## Pt2Mo-type VNi2 (space group Immm, no. 71)
TASK results
remark: not checked against measurements
ballistic conductance per area (across the (111) plane): 1.34 ×10¹⁵ S/m²
ballistic conductance per area (mean over all planes): 1.11 ×10¹⁵ S/m²

## SrGaGe (space group P63/mmc, no. 194), DFT-r2SCAN optimised crystal structure
DFT (r2SCAN) results
ballistic conductance per area (across the (0001) plane): 0.314 ×10¹⁵ S/m²
ballistic conductance per area (across the (10-10) plane): 0.224 ×10¹⁵ S/m²
ballistic conductance per area (across the (11-20) plane): 0.223 ×10¹⁵ S/m²
ballistic conductance per area (across the (10-11) plane): 0.231 ×10¹⁵ S/m²

## 211 MAX phase Nb2AlC
hybrid DFT (HSE06) results
remark: not checked against measurements
ballistic conductance per area (across the (0001) plane): 0.254 ×10¹⁵ S/m²
ballistic conductance per area (across the (10-10) plane): 0.661 ×10¹⁵ S/m²
ballistic conductance per area (across the (11-20) plane): 0.670 ×10¹⁵ S/m²
ballistic conductance per area (across the (10-11) plane): 0.654 ×10¹⁵ S/m²
ballistic conductance per area (mean over all planes): 0.560 ×10¹⁵ S/m²

## triplatinum tetroxide (space group Pm-3n, no. 223), DFT-r2SCAN optimised crystal structure
r²SCAN+SOC results
ballistic conductance per area (across the (001) plane): 0.375 ×10¹⁵ S/m²
ballistic conductance per area (across the (110) plane): 0.418 ×10¹⁵ S/m²
ballistic conductance per area (across the (111) plane): 0.443 ×10¹⁵ S/m²

## A15 V3Ir (space group Pm-3n), r2SCAN structure
DFT-PBEsol results
ballistic conductance per area (across the (001) plane): 0.598 ×10¹⁵ S/m²
ballistic conductance per area (across the (110) plane): 0.591 ×10¹⁵ S/m²
ballistic conductance per area (across the (111) plane): 0.609 ×10¹⁵ S/m²

## La2Rh3Si5 (space group Ibam, no. 72), crystal structure from r2SCAN, cell edges c, a, b in order of increasing length
DFT-PBEsol results
ballistic conductance per area (across the (001) plane): 0.363 ×10¹⁵ S/m²
ballistic conductance per area (across the (100) plane): 0.249 ×10¹⁵ S/m²
ballistic conductance per area (across the (010) plane): 0.301 ×10¹⁵ S/m²
ballistic conductance per area (across the (110) plane): 0.281 ×10¹⁵ S/m²
ballistic conductance per area (across the (101) plane): 0.337 ×10¹⁵ S/m²
ballistic conductance per area (across the (011) plane): 0.355 ×10¹⁵ S/m²

## BaIr2B2 (space group I4/mmm, no. 139), DFT-r2SCAN optimised crystal structure
LAK results
ballistic conductance per area (across the (001) plane): 0.208 ×10¹⁵ S/m²
ballistic conductance per area (across the (100) plane): 0.294 ×10¹⁵ S/m²
ballistic conductance per area (across the (110) plane): 0.317 ×10¹⁵ S/m²
ballistic conductance per area (across the (101) plane): 0.290 ×10¹⁵ S/m²
ballistic conductance per area (across the (111) plane): 0.313 ×10¹⁵ S/m²

## CsCl-type LuMg, DFT-r2SCAN optimised crystal structure
r²SCAN+SOC results
ballistic conductance per area (across the (001) plane): 0.634 ×10¹⁵ S/m²
ballistic conductance per area (across the (110) plane): 0.689 ×10¹⁵ S/m²
ballistic conductance per area (across the (111) plane): 0.671 ×10¹⁵ S/m²

## Li2RhGa (space group F-43m, no. 216)
DFT (r2SCAN) results
remark: not checked against measurements
ballistic conductance per area (across the (001) plane): 0.810 ×10¹⁵ S/m²
ballistic conductance per area (across the (110) plane): 0.766 ×10¹⁵ S/m²
ballistic conductance per area (across the (111) plane): 0.767 ×10¹⁵ S/m²
ballistic conductance per area (mean over all planes): 0.785 ×10¹⁵ S/m²

## BaAlGe (space group P-6m2, no. 187), DFT-r2SCAN optimised crystal structure
DFT (r2SCAN) results
remark: the lattice has imaginary phonons at 295 K in one or more functionals
ballistic conductance per area (across the (0001) plane): 0.211 ×10¹⁵ S/m²
ballistic conductance per area (across the (10-10) plane): 0.381 ×10¹⁵ S/m²
ballistic conductance per area (across the (11-20) plane): 0.377 ×10¹⁵ S/m²
ballistic conductance per area (across the (10-11) plane): 0.338 ×10¹⁵ S/m²

## La3Sn5 (space group Cmcm, no. 63), r²SCAN meta-GGA geometry, axes labelled c, a, b from longest to shortest
LAK results
ballistic conductance per area (across the (001) plane): 0.310 ×10¹⁵ S/m²
ballistic conductance per area (across the (100) plane): 0.257 ×10¹⁵ S/m²
ballistic conductance per area (across the (010) plane): 0.244 ×10¹⁵ S/m²
ballistic conductance per area (across the (110) plane): 0.250 ×10¹⁵ S/m²
ballistic conductance per area (across the (101) plane): 0.292 ×10¹⁵ S/m²
ballistic conductance per area (across the (011) plane): 0.278 ×10¹⁵ S/m²

## Pd3S (space group Cmcm, no. 63), r2SCAN-optimized geometry with lattice parameters b < c < a
DFT (r2SCAN) results
ballistic conductance per area (across the (111) plane): 0.247 ×10¹⁵ S/m²

## LiGe (space group I41/amd, no. 141), DFT-r2SCAN optimised crystal structure
hybrid DFT (HSE06) results
ballistic conductance per area (across the (001) plane): 0.346 ×10¹⁵ S/m²
ballistic conductance per area (across the (100) plane): 0.411 ×10¹⁵ S/m²
ballistic conductance per area (across the (110) plane): 0.425 ×10¹⁵ S/m²
ballistic conductance per area (across the (101) plane): 0.410 ×10¹⁵ S/m²
ballistic conductance per area (across the (111) plane): 0.424 ×10¹⁵ S/m²

## B20 rhenium monosilicide, DFT-r2SCAN optimised crystal structure
r²SCAN+SOC results
ballistic conductance per area (across the (001) plane): 0.549 ×10¹⁵ S/m²
ballistic conductance per area (across the (110) plane): 0.537 ×10¹⁵ S/m²
ballistic conductance per area (across the (111) plane): 0.539 ×10¹⁵ S/m²

## Heusler LiAg2In
TASK results
remark: not checked against measurements
ballistic conductance per area (across the (001) plane): 0.797 ×10¹⁵ S/m²
ballistic conductance per area (across the (110) plane): 0.767 ×10¹⁵ S/m²
ballistic conductance per area (across the (111) plane): 0.793 ×10¹⁵ S/m²
ballistic conductance per area (mean over all planes): 0.784 ×10¹⁵ S/m²

## niobium subcarbide (space group P-3m1, no. 164), DFT-r2SCAN optimised crystal structure
DFT-PBEsol results
remark: the lattice has imaginary phonons at 295 K in one or more functionals
ballistic conductance per area (across the (0001) plane): 0.378 ×10¹⁵ S/m²
ballistic conductance per area (across the (10-10) plane): 0.371 ×10¹⁵ S/m²
ballistic conductance per area (across the (11-20) plane): 0.367 ×10¹⁵ S/m²
ballistic conductance per area (across the (10-11) plane): 0.382 ×10¹⁵ S/m²

## BaMg4Si3 (space group P4/mmm, no. 123), DFT-r2SCAN optimised crystal structure
DFT-PBEsol results
ballistic conductance per area (across the (001) plane): 0.0897 ×10¹⁵ S/m²
ballistic conductance per area (across the (100) plane): 0.134 ×10¹⁵ S/m²
ballistic conductance per area (across the (110) plane): 0.141 ×10¹⁵ S/m²
ballistic conductance per area (across the (101) plane): 0.132 ×10¹⁵ S/m²
ballistic conductance per area (across the (111) plane): 0.138 ×10¹⁵ S/m²

## delta′-Al3Li (space group Pm-3m, no. 221)
RPBE results
remark: not checked against measurements
ballistic conductance per area (across the (001) plane): 0.913 ×10¹⁵ S/m²
ballistic conductance per area (across the (110) plane): 0.925 ×10¹⁵ S/m²
ballistic conductance per area (across the (111) plane): 0.899 ×10¹⁵ S/m²
ballistic conductance per area (mean over all planes): 0.918 ×10¹⁵ S/m²

## LuAgSn (space group P63mc), r2SCAN structure
hybrid DFT (HSE06) results
ballistic conductance per area (across the (0001) plane): 0.0781 ×10¹⁵ S/m²
ballistic conductance per area (across the (10-10) plane): 0.129 ×10¹⁵ S/m²
ballistic conductance per area (across the (11-20) plane): 0.133 ×10¹⁵ S/m²
ballistic conductance per area (across the (10-11) plane): 0.121 ×10¹⁵ S/m²

## YAlGe (space group Cmcm), r2SCAN structure, axes a < c < b
hybrid DFT (HSE06) results
ballistic conductance per area (across the (111) plane): 0.398 ×10¹⁵ S/m²

## Hf5Rh2In4 (space group Pbam), r2SCAN structure, axes c < a < b
DFT-PBEsol results
ballistic conductance per area (across the (001) plane): 0.368 ×10¹⁵ S/m²
ballistic conductance per area (across the (100) plane): 0.139 ×10¹⁵ S/m²
ballistic conductance per area (across the (010) plane): 0.0846 ×10¹⁵ S/m²
ballistic conductance per area (across the (110) plane): 0.132 ×10¹⁵ S/m²
ballistic conductance per area (across the (101) plane): 0.342 ×10¹⁵ S/m²
ballistic conductance per area (across the (011) plane): 0.362 ×10¹⁵ S/m²

## L12 PdCu3
RPBE results
remark: not checked against measurements
ballistic conductance per area (across the (001) plane): 0.840 ×10¹⁵ S/m²
ballistic conductance per area (across the (110) plane): 0.908 ×10¹⁵ S/m²
ballistic conductance per area (across the (111) plane): 0.884 ×10¹⁵ S/m²
ballistic conductance per area (mean over all planes): 0.878 ×10¹⁵ S/m²

## RhGe (space group Pnma), r2SCAN structure, axes b < a < c
hybrid DFT (HSE06) results
ballistic conductance per area (across the (001) plane): 0.440 ×10¹⁵ S/m²
ballistic conductance per area (across the (100) plane): 0.306 ×10¹⁵ S/m²
ballistic conductance per area (across the (010) plane): 0.780 ×10¹⁵ S/m²
ballistic conductance per area (across the (110) plane): 0.692 ×10¹⁵ S/m²
ballistic conductance per area (across the (101) plane): 0.354 ×10¹⁵ S/m²
ballistic conductance per area (across the (011) plane): 0.718 ×10¹⁵ S/m²

## La4RuCd (space group F-43m, no. 216), DFT-r2SCAN optimised crystal structure
DFT-PBEsol results
ballistic conductance per area (across the (001) plane): 0.177 ×10¹⁵ S/m²
ballistic conductance per area (across the (110) plane): 0.178 ×10¹⁵ S/m²
ballistic conductance per area (across the (111) plane): 0.178 ×10¹⁵ S/m²